Simulation summary

| Compound | Space group | System | Functional | Remark | Direct non-radiative multiphonon capture cross-section for holes at room temperature, defect initially in charge state +1 [cm²] | Direct non-radiative multiphonon capture cross-section for holes at 150 K, defect initially in charge state +1 [cm²] | Direct non-radiative multiphonon capture cross-section for holes at 450 K, defect initially in charge state +1 [cm²] | Direct multiphonon rate coefficient for hole capture at room temperature into the defect with initial charge q = +1 [cm³/s] | E_a of the hole-capture cross-section σ_p(T) around 300 K (initial charge state q = +1) [eV] |
|---|---|---|---|---|---|---|---|---|---|
| ZnTe | F-43m | antimony substituting for zinc (SbZn), net spin 1 μB at charge +2 and 0 μB at charge +1 | HSE06 + one-dimensional multiphonon theory | other routes probably dominate; such values missed their lab check badly, and real capture can be far faster | 1.2e-19 | 5.5e-20 | 1.6e-19 | 1.7e-12 | 0.02 |